First-principles data

| Crystal | Case | Theory | Remark | Result |
|---|---|---|---|---|
| surface reaction Ru(CH3CH(CH2)CH3)F4(ads) → RuF4(ads) + CH3CH(CH2)CH3(ads) on RuAl(110) with mixed Al/Ru termination | - | r2SCAN+rVV10//rev-vdW-DF2 | the same calculation in rev-vdW-DF2 missed its lab check; the slab's lower magnetic state isn't used | activation barrier from the adsorbed reactant 1.57 eV |
| reaction COH* → OH* + C* on Al/Cu-terminated η2-CuAl(001) (axes b < c < a) | - | rev-vdW-DF2 | this method missed its lab check | activation barrier from the adsorbed reactant 0.11 eV |
| NH3(ads) → NH2(ads) + H(ads) on Al/Cu-terminated θ-CuAl2(101) | - | r2SCAN+rVV10//rev-vdW-DF2 | the same calculation in rev-vdW-DF2 missed its lab check | activation barrier from the adsorbed reactant 1.07 eV; energy of the transition state relative to the gas-phase reactant 0.05 eV |
| the reaction Mo(NH)(PF3)2* → Mo(NH)(PF3)* + PF3* on Mo/N-terminated β-Mo2N(001) | - | RPBE//rev-vdW-DF2 | only an estimate, as no saddle converged | activation barrier from the adsorbed reactant 0.91 eV |
| the reaction SiH2* → SiH* + H* on Pt(111) | - | optB88-vdW//rev-vdW-DF2 | the same calculation in rev-vdW-DF2 missed its lab check; the saddle is mainly another motion than the bond's breaking | activation barrier from the adsorbed reactant 0.04 eV |
| SiH2I2* → SiHI2* + H* step on Si-terminated CoSi2(111) at an N,N'-diisopropylacetamidinate (iPr-amd) precoverage of 1.3 nm⁻² | 1.49 nm² cell, iPr-amd: N,N'-diisopropylacetamidinate | RPBE//rev-vdW-DF2 | the barrier may be too low, as DFT didn't follow the whole path; the reactant is unbound in this method, so this means little | activation barrier from the adsorbed reactant 1.47 eV |
| reaction Ni(dmap)2* → Ni(CH3N(CH3)CH2C(CH3)O)(dmap)* + H* on Al/Ni-terminated NiAl(110) precovered with 4.9 C2H5 per nm² | 1.64 nm² cell, dmap: 1-dimethylamino-2-propoxide | optB88-vdW//rev-vdW-DF2 | the same calculation in rev-vdW-DF2 missed its lab check on clean surfaces' barriers; the barrier may be too high, as the path starts above the reactants' lowest state | activation barrier from the adsorbed reactant 1.17 eV; energy of the transition state relative to the gas-phase reactant 0.07 eV |
| the reaction HCOOH* → HCO* + OH* on Ir(111) precovered with 2.9 CH2CHCH2 per nm² | 1.03 nm² cell | rev-vdW-DF2 | this method missed its lab check on clean surfaces' barriers | activation barrier from the adsorbed reactant 0.32 eV; reverse activation barrier from the separately adsorbed products 0.37 eV; energy of the transition state less that on the clean surface, both relative to the gas 0.04 eV |
| surface reaction W(CH3)(CH)_ads → W(CH3)_ads + CH_ads over W(110) | - | rev-vdW-DF2 | this method missed its lab check | activation barrier from the adsorbed reactant 0.92 eV |
| reaction SiH3CH3* → CH3* + SiH3* on Si-terminated NbSi2(10-12) precovered with 7.8 CH3 per nm² | 1.53 nm² of surface per periodic cell | rev-vdW-DF2 | this method missed its lab check on clean surfaces' barriers; the surface itself rearranges; the barrier may be far too high, as the path may not begin at the reactant's lowest pose; the layer rearranges into a higher form than its reference, and a lower one may exist; may include a further rebuilding of the surface; only an estimate, as no saddle converged | activation barrier from the adsorbed reactant 1.45 eV |
| dissociation of adsorbed Si2Cl6 into adsorbed SiCl2SiCl3 and adsorbed Cl on Ni-terminated δ-Ni2Si(100), axes ordered b < a < c, at a PF3 precoverage of 1.9 nm⁻² | 1.05 nm² of surface per periodic cell | rev-vdW-DF2 | this method missed its lab check on clean surfaces' barriers | activation barrier from the adsorbed reactant 0.35 eV |
| the reaction SiBr2N(CH3)2* → SiBrN(CH3)2* + Br* on Si-terminated C49-TiSi2(021) (axes a < c < b) | - | optB88-vdW//rev-vdW-DF2 | the same calculation in rev-vdW-DF2 missed its lab check | activation barrier from the adsorbed reactant 0.10 eV |
| reaction Hf(N(CH3)2)* → Hf(CH3NCH2)* + H* on Si-terminated HfSi(210) (axes b < c < a) | - | rev-vdW-DF2 | this method missed its lab check; the barrier may be too low, as DFT didn't follow the whole path | activation barrier from the adsorbed reactant 0.85 eV |
| surface reaction CH3N(CH3)CH2CH2_ads → N(CH3)2_ads + C2H4_ads on Ni2Al3(10-11), Al termination | - | optB88-vdW//rev-vdW-DF2 | the same calculation in rev-vdW-DF2 missed its lab check | activation barrier from the adsorbed reactant 1.17 eV |
| the reaction N2H4* → 2 NH2* on Ru(0001) precovered with 1.9 (MeCp) per nm² | 1.59 nm² cell | r2SCAN+rVV10//rev-vdW-DF2 | the same calculation in rev-vdW-DF2 missed its lab check on clean surfaces' barriers | activation barrier from the adsorbed reactant 0.37 eV; reverse activation barrier from the separately adsorbed products 2.41 eV |
| the reaction HCOOH* → HCO* + OH* on Mo(321) precovered with 1.2 PhEt per nm² | 1.67 nm² cell, PhEt: ethylbenzene | RPBE//rev-vdW-DF2 | - | activation barrier from the adsorbed reactant 0.40 eV; reverse activation barrier from the separately adsorbed products 2.13 eV |
| the reaction (Cp)* → cyclo[CCHCHCHCH]* + H* on Cu(111) | - | r2SCAN+rVV10//rev-vdW-DF2 | the same calculation in rev-vdW-DF2 missed its lab check | activation barrier from the adsorbed reactant 1.89 eV |
| the reaction Si3H8* → SiH3SiHSiH3* + H* on Ni/Si-terminated NiSi(111) precovered with 1.9 acac per nm² | 1.54 nm² cell, acac: acetylacetonate | r2SCAN+rVV10//rev-vdW-DF2 | the same calculation in rev-vdW-DF2 missed its lab check on clean surfaces' barriers; an adsorbed state may be short-lived; the top lies below the separated reactants or products | activation barrier from the adsorbed reactant -0.05 eV |
| I transfer to the surface (TaI5* → TaI4* + I*) on the Si-terminated TaSi2(10-12) slab with a preadsorbed H layer of 13.8 atoms nm⁻² | 1.53 nm² of surface per periodic cell | optB88-vdW//rev-vdW-DF2 | the same calculation in rev-vdW-DF2 missed its lab check on clean surfaces' barriers; the surface itself rearranges; the layer rearranges into a higher form than its reference, and a lower one may exist | activation barrier from the adsorbed reactant 1.20 eV; energy of the transition state relative to the gas-phase reactant -0.26 eV |
| surface reaction CH3C(O)CHCCH(ads) → CH2C(O)CHCCH(ads) + H(ads) on ScSi(010) with mixed Sc/Si termination (c < a < b) | - | rev-vdW-DF2 | this method missed its lab check | activation barrier from the adsorbed reactant 0.95 eV |
| the reaction CH3NC(CH3)NCH* → CH3NC(CH3)NC* + H* on Co(0001) | - | optB88-vdW//rev-vdW-DF2 | the same calculation in rev-vdW-DF2 missed its lab check | activation barrier from the adsorbed reactant 1.11 eV |
| elementary step Ni(CH3CH(CH3)NCHCHNC(CH3)CH3)(ads) → Ni(ads) + CH3CH(CH3)NCHCHNC(CH3)CH3(ads) on the Ni(111) surface | - | optB88-vdW//rev-vdW-DF2 | the same calculation in rev-vdW-DF2 missed its lab check; DFT didn't follow the whole path | activation barrier from the adsorbed reactant 0.77 eV |
| the reaction SiHN(CH3)2* → SiN(CH3)2* + H* on Mo/Si-terminated tetragonal MoSi2(110) | - | RPBE//rev-vdW-DF2 | the top lies below the separated reactants or products | activation barrier from the adsorbed reactant -0.24 eV |
| elementary step SiCl2F* → SiClF* + Cl* at the Si/Ti-terminated (0001) surface of Ti5Si3 | - | r2SCAN+rVV10//rev-vdW-DF2 | the same calculation in rev-vdW-DF2 missed its lab check; run without spin, with rev-vdW-DF2's change with spin added; the program warned about an electronic state | activation barrier from the adsorbed reactant 0.82 eV |